Calculated properties

* Ca1 Mg1 Se2 in Cmcm: DFT (LDA) highest phonon frequency at q = 0 for the cell used in the calculation 314.3 cm^-1
* O12 Tl6 W1 in R-3: hybrid DFT (HSE06) computed energy gap 1.37 eV